DFT results

Compound; Symmetry; System; Theory; Remark; Result
hexagonal Hf3Ti3CoSeS; P-6; (0001) in-plane biaxial strain of -1.6%; PET-OMAD-S (machine-learned potential); -; volume 15.8 Å³ per atom
rhombohedral Al5N3PAs; R3m; -; hybrid DFT (HSE06); doubtful: it includes the strain energy of another functional's geometry; formation energy -0.79 eV per atom
rhombohedral Al3B4N6As; R3m; (0001) in-plane biaxial strain of +1.6%; DFT (r2SCAN); -; "density of states within about 0.4 eV of the Fermi level 0.046 states/eV per atom; energy relative to the unstrained cell 7.263 meV/atom; mean in-plane stress, positive in tension 8.022 GPa"
Y2CoTiO6; R-3; -; DFT (r2SCAN); -; magnetic moment 0.30 μB per atom